dissociation of adsorbed Ru(PF₃)₄ into adsorbed Ru(PF₃)₃ and PF₃ on the Al-terminated RuAl(100) surface | harmonic transition-state theory on rev-vdW-DF2 (remark: this method missed its lab check on barriers; an adsorbate has partly split) | lg(k_rev/s⁻¹) at 300 °C, site-normalised, unit coverages: -14.9
adsorbate-free Rh (111) facet, reacted ZnEt2 (split into C2H5Zn (on Rh) and C2H5 (on Rh)), surface concentration Γ = 1.01 nm⁻² | r2SCAN on r2SCAN+rVV10 geometries (remark: other products may be lower) | adsorbate-modified work function: 4.59 eV
Pd in Fm3̄m, #225, substitutional Ag on the Pd site at the 1/2⟨110⟩ edge dislocation, Burgers vector b = 1/2⟨110⟩, ξ = ⟨112⟩, glide on (111), linear defect density of 1 per 9.5 Å | PBEsol | dNN(Ag) in the bulk: 2.76 Å | Löwdin charge of Ag in the bulk: 0.42 e
Nb in Im3̄m, #229, Os replacing Nb at the peak of the γ-surface path for a 1/2[11̄1] displacement on (110) | RPBE on r2SCAN geometries (remark: not checked against measurements) | segregation energy at the site closest to the fault plane (negative = bound): 0.329 eV | ΔE_seg (most favorable site near the fault, negative = segregation favored): 0.008 eV
clean Cu(111) vs. SiOCH modelled as methylated a-SiO₂ with 2.8 Si-CH₃/nm² and 1.4 OH/nm², initial uptake of RuO4 after the inhibitor butanethiol (100 Pa; a full layer wherever it stays), P_prec = 10 Pa | transition-state theory on r2SCAN+rVV10 (no better than guessing on published processes) (remark: this method missed its lab check on sticking probabilities; first steps on ideal surfaces, not a film's selectivity; one patch of a glass that a learned potential made; the slab may have a lower form; this approach missed its lab check on selectivity; uptake on Cu(111) is rough; uptake on SiOCH may be too low) | base-10 logarithm of the uptake rate on Cu(111) relative to SiOCH at 150 °C: 6.1 | base-10 logarithm of the uptake rate on Cu(111) relative to SiOCH at 250 °C: 5.1
amorphous SiO2 with 4.1 OH per nm², reaction [C2H2N3]* + Hf(NMe2)4 → NMe2* + [C2H2N3]Hf(NMe2)3 (Hf(NMe2)4 = tetrakis(dimethylamido)hafnium) at a full inhibitor layer of 1,2,4-triazole (bound by triazole + OH* → C2H2N3* + H2O; 3.4 per nm²), less one molecule per cell,, 1.45 nm² cell | r2SCAN+rVV10 (remark: one patch of a glass that a learned potential made; the slab has a lower form) | TS Hf···N distance, shorter reacting contact: 2.77 Å | longer of the two reacting Hf-N distances at the TS: 3.09 Å | TS N···Si distance, shorter reacting contact: 1.80 Å | longer of the two reacting N-Si distances at the TS: 2.67 Å
aqueous conversion of [Ni(NO3)2(H2O)4] (octahedral, triplet, ligand bound by 2 O) to [Ni(NO3)2(H2O)2] (octahedral, triplet, ligand bound by 4 O), balanced by liquid water; ligand, in any protonation state: nitrate | LC-ωPBE-D3(BJ)/SMD//B3LYP-D4 with no outer waters (remark: not checked against measurements) | standard Gibbs energy difference (products − reactants) at 25 °C: 6.6 kJ mol⁻¹
ZnGaInO₄ in P2/m, #10, Sn on the In site next to an O monovacancy (SnIn–VO), ordered cation arrangement, In site coordinated by 6 O (mean bond 2.19 Å), O site coordinated by 1 Ga + 3 In (mean bond 2.15 Å), magnetization 0 μB in the +3 charge state and 1 μB in the +2 charge state, metastable geometry in the +2 charge state | DD-r2SCAN (remark: one charge is never the lowest (negative U); the pair isn't bound at some charges) | generalised configuration coordinate offset ΔQ between the +3 and +2 charge states: 7.25 amu^½ Å | maximum displacement of any atom between the q = +3 and q = +2 geometries: 0.63 Å
amorphous In-Ga-Zn oxide (In:Ga:Zn = 2:1:1), O atom (bonded to 2 In and 1 Ga; 3.45 Å from the defect) at an O vacancy (charge 0; the missing O was bonded to 4 In; nearest metals In at 1.7 Å, In at 1.9 Å, In at 2.4 Å, In at 2.7 Å and In at 3.6 Å) | HSE06 on r2SCAN geometries (remark: such values missed their lab check; a learned potential made the glass) | ¹⁷O quadrupole coupling constant (C_Q): 4.93 MHz
hydroxylated monoclinic HfO2(-111), with 2.3 terminal OH and 2.3 bridging OH per nm², reaction O-H* + MoCl5 → O-MoCl4* + HCl (first ligand exchange), 1.31 nm² cell | RPBE//r2SCAN+rVV10 (remark: not checked against measurements; other bonds change too) | reaction energy from separated reactants to separated products: -0.14 eV
gas-phase reaction MoCpEt(CO)3 + SiH4 → MoCpH(CO)3 + SiH3Et | r2SCAN-D4//PBE0-D3(BJ) (remark: not checked against measurements; oxidative addition wasn't searched) | enthalpy of activation at 298 K (one step, relative to separated reactants): 258.5 kJ mol⁻¹
(SH + H)/Ge(100)-(2×1) with one pair on every dimer and all pairs oriented alike along the row, band of the Ge-H stretch of GeH bonded to three Ge (4 modes per cell), A_cell = 1.3 nm² | r2SCAN+rVV10 | intensity-weighted mean harmonic frequency: 2072 1/cm | 0→1 transition wavenumber (Morse oscillator estimate): 1991 1/cm | ω_harm (D in place of H): 1475 1/cm
Gd-doped tetragonal (P42/nmc) HfO₂ with Gd on 12.5% of cation sites and compensating vacancies on 3.12% of O sites, Hf₂₈Gd₄O₆₂ SQS supercell, one configuration, matched to the polar phase's (001) plane at -2% biaxial strain, own lowest-energy orientation | LDA (remark: the same calculation in r2SCAN+rVV10 missed its lab check; the tetragonal cell is distorted, and is tetragonal only on average) | direction-averaged clamped-strain static permittivity: 29.4 | out-of-plane static permittivity at constant strain, with the four-fold axis perpendicular to the film: 26.3 | smallest eigenvalue of the static εr tensor at zero strain change: 26.1 | ε2^S (static, ε1^S ≤ ε2^S ≤ ε3^S, principal values): 30.7 | largest principal static dielectric constant at fixed strain: 31.2
the reaction Ta(CH3)Br4* → TaBr4* + CH3* on Al-terminated Al3Ta(110) | optB88-vdW//rev-vdW-DF2 (remark: the same calculation in rev-vdW-DF2 missed its lab check) | transition-state energy relative to the adsorbed reactant: 0.29 eV
amorphous Al2O3 with 7.2 F per nm², ligand transfer F* + SiHCl(CH3)2 → H* + SiFCl(CH3)2, which hands H to a top Al atom (originally bonded to 2 O and 2 F), 1.11 nm² cell | ωB97M-V//r2SCAN+rVV10 (remark: not checked against measurements; one patch of a glass that a learned potential made; the surface is metastable, as it has a lower form) | pre-reaction adsorption energy, negative for a bound state: -0.92 eV | reaction energy from the separated reactants to the separated products: 0.31 eV | ΔE_rxn (separated reactants → adsorbed products, before desorption): -0.33 eV | desorption energy of the product molecule: 0.64 eV
vacant O site in amorphous In–Zn oxide (In:Zn = 1:3), 153-atom model no. 2 | HSE06 + transition-state theory with r2SCAN prefactors (remark: a learned potential made the glass; not checked against measurements) | log10 of the defect diffusivity in cm²/s, charge +2, 100 °C: -20.6 | log10 of the defect diffusivity in cm²/s, charge +2, 200 °C: -16.3 | log10 of the defect diffusivity in cm²/s, charge +2, 300 °C: -13.6 | log10 of the defect diffusivity in cm²/s, charge +2, 400 °C: -11.6
free-standing HfO₂ slab (parent phase: monoclinic P21/c, orientation: (1̄11), cation layers: 6), bare, doped with 1 Si for Hf per 44 Å² cell, dopants in the second cation layer | r2SCAN+rVV10 (remark: not checked against measurements) | Si dopant formation energy with α-cristobalite as the source and m-HfO₂ as the sink: 2.039 eV per Si | E_vac offset change vs. undoped film (dopant-side face − far face): -0.10 eV
the gas-phase reaction HfCl3(OSiH3) → HfCl3 + OSiH3 | a collision-limit estimate on ωB97M(2)//PBE0-D3(BJ) (remark: not checked against measurements) | log10 of an upper bound on the high-pressure rate constant in s⁻¹ at 200 °C: -46.1 | log10 of an upper bound on the high-pressure rate constant in s⁻¹ at 300 °C: -34.8 | log10 of an upper bound on the high-pressure rate constant in s⁻¹ at 400 °C: -26.8
amorphous indium gallium zinc oxide with an atomic ratio of In:Ga:Zn = 1:4:1, O atom (neighbours Ga at 1.99 Å (which has 4 O), In at 2.10 Å (5 O), In at 2.19 Å (6 O), In at 2.23 Å (6 O); 2.78 Å from the defect) at an O vacancy (charge +1; the missing O was bonded to 2 Ga; nearest metals Ga at 1.9 Å, Ga at 2.4 Å, Zn at 2.7 Å, Ga at 2.9 Å and Zn at 3.0 Å) | LAK on r2SCAN geometries (remark: not checked against measurements; a learned potential made the glass; this form is never the stable one in HSE06) | Fermi contact coupling A_iso of ¹⁷O: -89.0 MHz | ¹⁷O hyperfine tensor eigenvalue closest to zero: -78.0 MHz | intermediate-magnitude principal value of the ¹⁷O hyperfine tensor: -78.0 MHz | ¹⁷O hyperfine coupling Azz (largest-magnitude principal value): -110 MHz
gas-phase dissociation InMe2(hfac) → InMe2 + hfac, hfac: hexafluoroacetylacetonato | PBE0-D3(BJ)//ωB97X-D3(BJ) (remark: not checked against measurements) | BDE(0 K): 4.34 eV
zinc-blende AlP in F-43m, Sb on Al's site, neutral | HSE06 (remark: from a small supercell, whose images affect the defect strongly) | radial distance R of the 4 nearest P atoms from Sb: 2.64 Å
amorphous In-Zn mixed oxide with a molar In-to-Zn ratio of 1:2, Zn atom (with a share of the trapped electrons; neighbours O at 1.96, 2.06 and 2.07 Å; nearest metal In at 2.62 Å; 2.63 Å from the defect) at interstitial H (charge -1; as a hydroxyl; nearest metals Zn at 2.3 Å, Zn at 2.6 Å, Zn at 2.6 Å, Zn at 2.6 Å and Zn at 2.7 Å) | r²SCAN (remark: not checked against measurements; a learned potential made the glass; it may ionize in a larger cell; metals trap two of the electrons, and in HSE06 such forms are almost never as stable as charge +1; without the cell's charged background, about 0.2 eV higher per unit of positive charge; with the core hole its sign may differ) | initial-state chemical shift of the Zn 1s binding energy from its mean in the defect-free film: 0.68 eV | initial-state chemical shift of the Zn 1s XPS binding energy from the same atom's defect-free value: 0.54 eV
interstitial H in amorphous In-Ga-Zn oxide (In:Ga:Zn = 2:3:1), 174-atom sample no. 5, Fermi level at the conduction band minimum, against ½H2 | HSE06 (relaxed in HSE06) (remark: a learned potential made the glass; the activation energy is too high, to judge by measurements) | combined formation (lowest) and long-range migration energy, E_f + Eb, in the +1 charge state: 0.50 eV
zinc-blende SiGe in F-43m, C on Si's site next to a vacancy of Si, an ordered alloy, charge +1, spin 1/2, about Cs symmetry, nucleus: Si with 4 Ge at 2.40 to 2.41 Å, 6.12 Å from the atom with the most spin, mean of 2 alike | HSE06 (remark: sensitive to the k-mesh; the isotropic part lacks core polarization) | smallest-magnitude principal value of the ²⁹Si hyperfine tensor: -6.97 MHz | median-magnitude eigenvalue of A(²⁹Si): -7.54 MHz | silicon-29 hyperfine interaction along the principal axis of strongest coupling: -12.5 MHz
an O vacancy in amorphous Ga2O3, 180-atom sample no. 4, Fermi level at the conduction band minimum, against ½O2 | HSE06 (remark: a learned potential made the glass; not checked against measurements; corrected for the glass's own relaxation; a lower path may be missing) | combined formation (lowest) and long-range migration energy, E_f + Eb, in the +2 charge state: 5.12 eV
β-Si₃N₄ in P6₃/m, #176, C on the Si site next to O on the N site (CSi–ON), charge +1, Cs symmetry, atom: the defect's O, with 2 Si as neighbours | r²SCAN | Si–O–Si bond angle: 131 deg
amorphous indium gallium zinc oxide with an atomic ratio of In:Ga:Zn = 1:1:2, O vacancy (charge +1; the missing O was bonded to 1 In, 1 Ga and 2 Zn; nearest metals Zn at 1.8 Å, Ga at 1.9 Å, In at 2.2 Å, Zn at 2.4 Å and In at 3.4 Å) | HSE06 (remark: not checked against measurements; a learned potential made the glass; it may ionize in a larger cell) | energy of charge state q minus the mean energy of states q−1 and q+1 (q is never stable when positive): 0.58 eV
a Ge dangling bond (backed by two Si and one Ge) with added H near the interface of SiO2 on relaxed Si0.75Ge0.25(001), 1.4 Å into the Si0.75Ge0.25 from interface 1 | HSE06 (remark: one site in one model) | total spin magnetisation in charge state 0: 0.00 μB
gas-phase ion-pair formation e⁻ + Ga(NEt2) → Ga⁻ + NEt2⁺ (rearranged) + e⁻ | ωB97M-V//ωB97X-D3(BJ) (remark: not checked against measurements; an atom's spin-orbit lowering may be too small) | thermochemical threshold at 0 K: 7.96 eV
clean InP(110), C atom (in CH3; bonded to 3 H, and to In of the surface) of reacted GaMe3 (split into C2H6Ga (on P) and CH3 (on In)), surface concentration Γ = 0.68 nm⁻² | r2SCAN ΔSCF on r2SCAN+rVV10 geometries (remark: its lab check passed, but had no case like this; other products may be lower) | C 1s binding energy (referenced to the vacuum level of the adsorbate-free surface, calibrated to one measured line): 287.89 eV
Pca2₁ Hf₀.₅Zr₀.₅O₂ with 6.25% Ho on cation sites, compensated by vacancies on 1.56% of O sites, zero stress, single Hf₁₅Zr₁₅Ho₂O₆₃ SQS, single domain, axis 1 ∥ long axis, axis 3 ∥ P (fluorite reference) | HSE06 (remark: not checked against measurements) | 33 component of the piezoelectric stress tensor e: -1.20 C/m2 | 31 component of the piezoelectric stress tensor e: -1.60 C/m2 | 32 component of the piezoelectric stress tensor e: -1.48 C/m2 | 15 component of the piezoelectric stress tensor e: -0.26 C/m2 | 24 component of the piezoelectric stress tensor e: 0.57 C/m2
gas-phase reaction In(NEtMe)3 + H2O → In(NEtMe)2(OH) + HNEtMe | PBE0-D3(BJ) (remark: not checked against measurements; the saddle lies below the separated products; the reactants first form a complex; the barrier from the reactants' complex may be much higher) | enthalpy of activation at 298 K (one step, relative to separated reactants): -54.6 kJ mol⁻¹ | single-step activation entropy from isolated reactants at T = 298 K, p = 1 bar: -161 J/(mol K)